Calculated properties

Calculations on a Zn atom (bonded to 4 O; 2.41 Å from the defect) at an O vacancy holding two H (charge 0; as two H on metals; the missing O was bonded to 1 In, 1 Ga and 1 Zn; nearest metals Ga at 1.9 Å, Zn at 2.3 Å, In at 2.5 Å, Ga at 2.8 Å and Ga at 3.1 Å) in amorphous InGaZnO4 (a-InGaZnO4) with HSE06 on r2SCAN geometries (remark: such values missed their lab check; a learned potential made the glass; includes a lasting rearrangement of the glass) yield a C_Q (e²qQ/h) of ⁶⁷Zn of -24.1 MHz.